Simulation summary

Formula	Space group	Functional	Density [g/cm³]	Energy above competing phases [meV/atom]	Cohesive energy [eV/atom]
CdAlCl4	P-1, #2	r2SCAN+rVV10	2.92	12	3.30